DFT results

Calculations on V_O with 2 N substituting for 2 adjacent O, near the amorphous HfO2/amorphous In2O3 interface (5.4 Å into the amorphous HfO2 from interface 1) with r2SCAN meta-GGA (remark: one site in one model; one charge is only metastable; involves a charge at which two N have bonded as N2 or its anion; the defect moves or rebonds away from this site; includes a wider rearrangement of the stack; an unsure charge correction; the same calculation in HSE06 missed its lab check) yield a transition level above valence band of amorphous In2O3 (+6/+5) of 1.69 eV, a transition level above valence band of amorphous In2O3 (+6/+4) of 1.47 eV and a transition level above valence band of amorphous In2O3 (+5/+4) of 1.25 eV.